Computed values

Task: estimate the MACE-MPA-0 (machine-learned potential) result for titanium tantalum vanadium carbide (Ti2TaVC4) in R-3m.
Answer: lowest optical phonon frequency at Γ (imaginary shown as negative) 124.6 cm⁻¹

Task: estimate the PET-OMat-S (machine-learned potential) result for Mn2B2Si in Cmmm.
Answer: lowest optical phonon frequency at Γ (imaginary shown as negative) 203.1 cm⁻¹